| compound | system | theory | remark | gallium 2p3/2 ionisation energy referred to the adsorbate-free surface's vacuum level after calibration against a single measured line [eV] |
|---|---|---|---|---|
| non-crystalline InGaZnO4 carrying 6.9 OH per nm² of surface | surface Ga atom (bonded to 4 O, and to Cl of the adsorbate; 1.0 Å below the adsorbate-free surface's top heavy atom) beside the adsorbed product of the step O-H* + HfCl4 → O-HfCl3* + HCl, areal coverage of 0.86 per square nanometer | r2SCAN ΔSCF on r2SCAN+rVV10 geometries | its lab check passed, but had no case like this; one small patch, and a learned potential made the glass; the surface is metastable, as it has a lower form; its calibration, in a metal, may not carry over; the product may have lower forms | 1122.59 |